## gaseous Sr(acac)2, acac: acetylacetonato
PBE0-D3(BJ) results
Sr-L bond length (L bound through O): 2.374 Å
central Sr atomic charge from intrinsic atomic orbitals: 1.84 e
Bader charge of the central Sr atom: 1.71 e